Calculated properties

At the PBEsol on r2SCAN+rVV10 geometries level, a vacant O site at the 180° domain wall lying in the (110) plane of the polar o-phase (Pca2₁) of Hf₀.₅Zr₀.₅O₂ (with the tetragonal pattern reversed and the polar layers in register, cations ordered in planes that alternate along c, charge +2, defect at (0.25, 0.25, 0.25) of the non-polar parent's cell, 4-fold O site, one defect per 74 Å² of wall, wall moving with oxygen crossing the cation plane) (remark: not checked against measurements; depends on the cell's width; a lower path may be missing; uncorrected for its images' field, which can attract the wall) shows a barrier to the wall stepping through the defect in the more favorable direction of 0.498 eV, a ΔE‡ of the domain-wall step through the defect, harder direction of 0.513 eV, an overall energy barrier for the domain wall to pass the defect, easier direction of 0.498 eV and an overall migration barrier of the domain wall past the defect in the harder direction of 0.513 eV.
According to r2SCAN on r2SCAN+rVV10 geometries, a vacancy of N at the 180° domain wall on (10-10) in wurtzite AlN (the zigzag inversion boundary IDB*, at -2% biaxial strain across the polar axis, charge +1, one defect per 92 Å² of wall, wall moving held flat) (remark: not checked against measurements; uncorrected for its images' field, which can attract the wall) has a barrier to the wall stepping through the defect in the more favorable direction of 3.243 eV, a ΔE‡ of the domain-wall step through the defect, harder direction of 3.555 eV, an overall energy barrier for the domain wall to pass the defect, easier direction of 4.079 eV and an overall migration barrier of the domain wall past the defect in the harder direction of 4.089 eV.
At the PBEsol on r2SCAN+rVV10 geometries level, Pb(Hf) substitutional point defect at the 180° domain wall with (010) wall plane in FE orthorhombic Pca2_1 Hf₀.₅Zr₀.₅O₂ (with the tetragonal pattern reversed and the polar layers in register, which is locally Pbca, cations ordered in planes that alternate along c, charge 0, defect at (0, 0, 0) of the non-polar parent's cell, one defect per 53 Å² of wall, wall moving with oxygen crossing the cation plane) (remark: not checked against measurements) shows a barrier to the wall stepping through the defect in the more favorable direction of 0.785 eV, a ΔE‡ of the domain-wall step through the defect, harder direction of 0.816 eV, an overall energy barrier for the domain wall to pass the defect, easier direction of 0.802 eV, an overall migration barrier of the domain wall past the defect in the harder direction of 0.816 eV and a barrier to domain-wall motion in the defect-free reference, same wall area of 0.729 eV.
According to LDA on r2SCAN+rVV10 geometries, a vacancy of O at the 180° domain wall on (010) in polar orthorhombic (Pca21) HfO2 (with the tetragonal pattern reversed and the polar layers in register, which is locally Pbca, at +1% biaxial strain across the polar axis, charge 0, defect at (0.25, 0.75, 0.25) of the non-polar parent's cell, 3-fold O site, one defect per 53 Å² of wall, wall moving with oxygen crossing the cation plane) (remark: not checked against measurements) has a barrier to the wall stepping through the defect in the more favorable direction of 0.756 eV, a ΔE‡ of the domain-wall step through the defect, harder direction of 0.808 eV, an overall energy barrier for the domain wall to pass the defect, easier direction of 0.886 eV, an overall migration barrier of the domain wall past the defect in the harder direction of 0.901 eV and a barrier to domain-wall motion in the defect-free reference, same wall area of 0.855 eV.
According to HSE06 on r2SCAN+rVV10 geometries, Ga in place of Al at the 180° domain wall on (21-30) in wurtzite AlN (an IDB* with a kink every 2½ cells, whose step moves those kinks, charge 0, one defect per 82 Å² of wall) (remark: not checked against measurements) has a barrier to the wall stepping through the defect in the more favorable direction of 1.020 eV, a ΔE‡ of the domain-wall step through the defect, harder direction of 1.021 eV, an overall energy barrier for the domain wall to pass the defect, easier direction of 1.119 eV, an overall migration barrier of the domain wall past the defect in the harder direction of 1.120 eV and a barrier to domain-wall motion in the defect-free reference, same wall area of 1.011 eV.
At the LDA on r2SCAN+rVV10 geometries level, Zr(Hf) substitutional point defect at the 180° domain wall with (010) wall plane in FE orthorhombic Pca2_1 HfO₂ (with the tetragonal pattern reversed and the polar layers in register, which is locally Pbca, charge 0, defect at (0, 0, 0) of the non-polar parent's cell, one defect per 53 Å² of wall, wall moving with oxygen crossing the cation plane) (remark: not checked against measurements) shows a barrier to the wall stepping through the defect in the more favorable direction of 0.840 eV, a ΔE‡ of the domain-wall step through the defect, harder direction of 0.846 eV, an overall energy barrier for the domain wall to pass the defect, easier direction of 0.847 eV, an overall migration barrier of the domain wall past the defect in the harder direction of 0.848 eV and a barrier to domain-wall motion in the defect-free reference, same wall area of 0.840 eV.
According to PBEsol on r2SCAN+rVV10 geometries, a Zn-site vacancy defect within a 180° ferroelectric domain wall lying in the (213̄0) plane of wurtzite ZnO (an IDB* with a kink every 2½ cells, whose step moves those kinks, charge -2, one defect per 89 Å² of wall) (remark: not checked against measurements; uncorrected for its images' field, which can attract the wall) has a barrier to the wall stepping through the defect in the more favorable direction of 0.166 eV, a ΔE‡ of the domain-wall step through the defect, harder direction of 0.167 eV, an overall energy barrier for the domain wall to pass the defect, easier direction of 0.822 eV and an overall migration barrier of the domain wall past the defect in the harder direction of 0.947 eV.
At the r2SCAN+rVV10 level, lanthanum replacing hafnium paired with a vacancy of oxygen at the 180-degree domain wall on (010) in polar orthorhombic (Pca21) HfO₂ (with the tetragonal pattern reversed and the polar layers in register, which is locally Pbca, charge +1, defect at (0, 0, 0) and (0.25, -0.25, 0.25) of the non-polar parent's cell, 3-fold O site, one defect per 53 Å² of wall, wall moving with oxygen crossing the cation plane) (remark: not checked against measurements; the defect's form is only metastable; uncorrected for its images' field, which can attract the wall) shows a barrier to the wall stepping through the defect in the more favorable direction of 0.780 eV, a ΔE‡ of the domain-wall step through the defect, harder direction of 0.978 eV, an overall energy barrier for the domain wall to pass the defect, easier direction of 1.018 eV and an overall migration barrier of the domain wall past the defect in the harder direction of 1.086 eV.
At the LDA on r2SCAN+rVV10 geometries level, Sc in place of Al paired with O in place of N at the 180° domain wall on (10-10) in wurtzite AlN (the zigzag inversion boundary IDB*, charge +1, defect at (0.333, 0.667, 0) and (0.333, 0.667, 0.5) of the non-polar parent's cell, one defect per 93 Å² of wall, wall moving held flat) (remark: not checked against measurements; uncorrected for its images' field, which can attract the wall) shows a barrier to the wall stepping through the defect in the more favorable direction of 2.839 eV, a ΔE‡ of the domain-wall step through the defect, harder direction of 3.328 eV, an overall energy barrier for the domain wall to pass the defect, easier direction of 3.228 eV and an overall migration barrier of the domain wall past the defect in the harder direction of 3.408 eV.
According to PBEsol on r2SCAN+rVV10 geometries, O on the N site at the 180° domain boundary on the (101̄0) plane in wurtzite AlN (the zigzag inversion boundary IDB*, charge +1, one defect per 185 Å² of wall, wall moving held flat) (remark: not checked against measurements; uncorrected for its images' field, which can attract the wall) has a barrier to the wall stepping through the defect in the more favorable direction of 5.143 eV, a ΔE‡ of the domain-wall step through the defect, harder direction of 5.342 eV, an overall energy barrier for the domain wall to pass the defect, easier direction of 5.725 eV and an overall migration barrier of the domain wall past the defect in the harder direction of 5.725 eV.
According to HSE06 on r2SCAN+rVV10 geometries, Sr in place of Ba at the 180° domain wall on (100) in tetragonal BaTiO3 (with a and b clamped to SrTiO3, charge 0, defect at (0, 0, 0) of the non-polar parent's cell, one defect per 65 Å² of wall, wall moving held flat) (remark: not checked against measurements; may not be converged with the cell's length) has a barrier to the wall stepping through the defect in the more favorable direction of 0.389 eV, a ΔE‡ of the domain-wall step through the defect, harder direction of 0.429 eV, an overall energy barrier for the domain wall to pass the defect, easier direction of 0.432 eV, an overall migration barrier of the domain wall past the defect in the harder direction of 0.432 eV and a barrier to domain-wall motion in the defect-free reference, same wall area of 0.413 eV.
At the r2SCAN+rVV10 level, B on the Ga site at the 180° domain boundary on the (213̄0) plane in wurtzite GaN (an IDB* with a kink every 2½ cells, whose step moves those kinks, charge 0, one defect per 87 Å² of wall) (remark: not checked against measurements) shows a barrier to the wall stepping through the defect in the more favorable direction of 0.959 eV, a ΔE‡ of the domain-wall step through the defect, harder direction of 0.960 eV, an overall energy barrier for the domain wall to pass the defect, easier direction of 1.399 eV, an overall migration barrier of the domain wall past the defect in the harder direction of 1.400 eV and a barrier to domain-wall motion in the defect-free reference, same wall area of 1.138 eV.
According to PBEsol on r2SCAN+rVV10 geometries, H(O) substitutional point defect at the 180° domain wall with (010) wall plane in FE orthorhombic Pca2_1 Hf₀.₅Zr₀.₅O₂ (with the tetragonal pattern reversed and the polar layers in register, which is locally Pbca, cations ordered in planes that alternate along c, charge +1, defect at (0.25, 0.25, 0.25) of the non-polar parent's cell, 4-fold O site, one defect per 53 Å² of wall, wall moving with oxygen crossing the cation plane) (remark: not checked against measurements; uncorrected for its images' field, which can attract the wall) has a barrier to the wall stepping through the defect in the more favorable direction of 0.882 eV, a ΔE‡ of the domain-wall step through the defect, harder direction of 0.894 eV, an overall energy barrier for the domain wall to pass the defect, easier direction of 0.913 eV and an overall migration barrier of the domain wall past the defect in the harder direction of 0.915 eV.
According to r2SCAN+rVV10, Nd on the Al site at the 180° domain boundary on the (112̄0) plane in wurtzite AlN (the armchair inversion boundary, charge 0, one defect per 107 Å² of wall, wall moving held flat) (remark: not checked against measurements) has a barrier to the wall stepping through the defect in the more favorable direction of 1.862 eV, a ΔE‡ of the domain-wall step through the defect, harder direction of 1.862 eV, an overall energy barrier for the domain wall to pass the defect, easier direction of 2.239 eV, an overall migration barrier of the domain wall past the defect in the harder direction of 2.239 eV and a barrier to domain-wall motion in the defect-free reference, same wall area of 2.042 eV.
According to PBEsol on r2SCAN+rVV10 geometries, magnesium replacing aluminum paired with a vacancy of nitrogen at the 180-degree domain wall on (101̄0) in wurtzite AlN (the zigzag inversion boundary IDB*, charge +2, defect at (0.333, 0.667, 0) and (0.333, 0.667, -0.5) of the non-polar parent's cell, one defect per 93 Å² of wall, wall moving held flat) (remark: not checked against measurements; uncorrected for its images' field, which can attract the wall) has a barrier to the wall stepping through the defect in the more favorable direction of 1.890 eV, a ΔE‡ of the domain-wall step through the defect, harder direction of 3.003 eV, an overall energy barrier for the domain wall to pass the defect, easier direction of 3.527 eV and an overall migration barrier of the domain wall past the defect in the harder direction of 3.555 eV.
According to r2SCAN+rVV10, Ce(Zr) substitutional point defect at the 180° domain wall with (010) wall plane in FE orthorhombic Pca2_1 ZrO₂ (with the tetragonal pattern kept and the polar layers in register, charge 0, defect at (0, 0, 0) of the non-polar parent's cell, one defect per 54 Å² of wall, wall moving with oxygen staying in its cation tetrahedron) (remark: not checked against measurements) has a barrier to the wall stepping through the defect in the more favorable direction of 0.069 eV, a ΔE‡ of the domain-wall step through the defect, harder direction of 0.175 eV, an overall energy barrier for the domain wall to pass the defect, easier direction of 0.362 eV, an overall migration barrier of the domain wall past the defect in the harder direction of 0.362 eV and a barrier to domain-wall motion in the defect-free reference, same wall area of 0.096 eV.